Calculated properties

r²SCAN ΔSCF gives the nearest metal to an H on metal at interstitial H (charge -1) in amorphous indium gallium zinc oxide with an atomic ratio of In:Ga:Zn = 2:3:1 (remark: not checked against measurements; a learned potential made the glass; most sites include a lasting rearrangement of the glass; most sites probably have a lower form) a 1σ spread of the Ga 2p core-level binding-energy shift over 15 sites where that atom is Ga of 0.26 eV.
r²SCAN ΔSCF gives the metal atom (of those within 4 Å) whose 1s level changes most at an O vacancy (charge +2) in amorphous GaZnO_x (Ga/Zn = 2/1) (remark: not checked against measurements; a learned potential made the glass; some sites include a lasting rearrangement of the glass) a 1σ spread of the Ga 2p core-level binding-energy shift over 22 sites where that atom is Ga of 0.32 eV and a 1σ spread of the Zn 2p core-level binding-energy shift over 12 sites where that atom is Zn of 0.41 eV.